## monoclinic hafnium oxide, H–H defect pair (H_{i}–H_{i}), total magnetic moment 0 μB for q = 0 and 1 μB for q = -1
HISS results
remark: one charge is never the lowest (negative U); one vibration describes it poorly; from an extrapolated curve; such barriers missed their lab check, and real ones can be far lower
classical capture barrier from the configuration-coordinate curves (electron capture at charge 0): 0.50 eV
Marcus capture barrier (electron capture at charge 0): 0.27 eV